formula & space group & system & experimental value & theory & remark & result \\
\hline
Ti3Pt3Ge2Si & Imm2 & -1.6% biaxial strain in the (001) plane & - & r2SCAN & - & direction-averaged hole mass m_h (harmonic mean) 0.645 m_0; strain energy per atom 6.002 meV per atom; avg. in-plane stress (+ = tension) -3.366 GPa \\
Ge2SnO4 & C2/m & - & - & r2SCAN & - & direction-averaged hole mass m_h (harmonic mean) 1.004 m_0 \\
CSe2 & R-3m & - & - & GLLB-SC & - & direction-averaged hole mass m_h (harmonic mean) 1.110 m_0 \\
Hf3NiPt2Si3 & P3m1 & - & - & r2SCAN & - & direction-averaged hole mass m_h (harmonic mean) 0.542 m_0; Hill-averaged shear modulus G_H 79.14 GPa; Hill-averaged Young's modulus 205.8 GPa; stiffness matrix element C11 280.2 GPa; stiffness matrix element C12 122.1 GPa \\
AlGeO5Y & Pbam & +1.5% (010) biaxial strain & - & PBEsol & doubtful & direction-averaged hole mass m_h (harmonic mean) 1.466 m_0 \\
Ga7AlTe3Se5 & P3m1 & - & - & TASK & - & direction-averaged hole mass m_h (harmonic mean) 0.500 m_0 \\
HgSe & P3221 & uniaxially strained by +2.4% along [1-100], zero transverse strain & unstrained HgSe (zinc blende, F-43m): hole mass 0.78 m_e (single value) & PBEsol & doubtful: two programs disagree under PBEsol & direction-averaged hole mass m_h (harmonic mean) 2.292 m_0 \\
Sb6S4Se2Te3 & Cm & - & - & rev-vdW-DF2 & doubtful: the gap is so narrow that the bands may be inverted & direction-averaged hole mass m_h (harmonic mean) 0.303 m_0 \\